{"compound": "bare W(110)", "system": "bis(cyclopentadienyl)dimethylhafnium adsorbed on a full inhibitor layer of (dimethylamino)trimethylsilane (bound by SiMe3(NMe2) → SiC5H14N* + ½ H2; 2.0 per nm²), less one molecule per cell,, 1.48 nm² cell", "method": "r2SCAN+rVV10", "nearest-neighbour distance from the molecule's C to surface W [Å]": 2.15, "height of the precursor Hf atom above the topmost heavy atom of the undisturbed layer [Å]": -0.5, "net Bader charge of the adsorbed molecule [e]": -1.17}